Mg2Zr5O12 in P-1 was studied in HSE06 hybrid DFT, where its calculated least direct gap equals 5.72 eV.
Pd5Au7 in C2/m, #12 was studied in RPBE (remark: on (001)), where its double layer's capacitance in RPBE equals 13.5 μF/cm² and its potential of zero charge in RPBE equals 0.43 V.